Calculated properties

At the r²SCAN+rVV10 level, a surface Ga atom (bonded to 3 N, and to O of the adsorbate; level with the adsorbate-free surface's top heavy atom) beside intact adsorbed HCOOH on bare GaN (10-10) substrate (θ = 1.01 nm⁻²) (remark: at best metastable, as a reacted form is lower) shows a Ga-N bond length (min) of 1.92 Å, a longest Ga-N bond distance of 1.98 Å and a d(Ga–O_ads) of 1.86 Å.